crystal; space group; case; method; result
In2ScGaO6; R3; -1.6% uniaxial strain along [11-20]; DFT (PBE); mean atomic volume 12.0 Å³ per atom
Ga2AlInO6; R3; at 2 GPa; DFT (PBEsol); conduction-band effective mass 0.25 m0
Ba2NiWSe6; Fm-3m; -; DFT (PBEsol); ΔE_f -0.82 eV atom⁻¹
tetragonal PbTiO3; -; -; GW (G0W0 from PBE); theoretical lowest direct bandgap 4.541 eV